a Ho5SiS5(001) slab (C2/m) was studied in r2SCAN, where its electron work function equals 3.87 eV. Within r²SCAN+rVV10, a Pd5Te(111) slab (C2/m) is found to have an electron work function of 4.81 eV. Within r2SCAN, the (631) surface of W4Mo5 (I4/mmm) is found to have an electron work function of 4.14 eV. Within r2SCAN, an Ag3Cd2(21-1) slab (C2/m) is found to have an electron work function of 4.42 eV. Within r2SCAN, a RuIr3(213) slab (I4/mmm) is found to have an electron work function of 5.00 eV. Within r2SCAN, the (10-10) surface of TaZn2 (P63/mmc) is found to have an electron work function of 4.49 eV. Within r2SCAN, the (110) surface of CoOs3 (Pm-3m) (no spin) is found to have an electron work function of 4.86 eV. Within r2SCAN, a Fe8Co2Ga(001) slab (C2/m) is found to have an electron work function of 4.01 eV. a Ca4Rh3(110) slab (C2/c) was studied in r2SCAN, where its electron work function equals 2.90 eV. a Sc2RuAl3(10-10) slab (P6_3/mmc) was studied in r²SCAN+rVV10, where its electron work function equals 3.54 eV. a Hf8ON2(100) slab (C2/m) was studied in r2SCAN, where its electron work function equals 3.47 eV. Within r2SCAN, a Pd4Cu5Sb(201) slab (P-1) is found to have an electron work function of 4.79 eV.